{"formula": "CsIClF", "sg": "R3m, no. 160", "xc": "r²SCAN+rVV10", "electrons per atom (filled shells, F 2p)": 5.6, "band centre from the valence band top (filled shells, F 2p) [eV]": -3.46}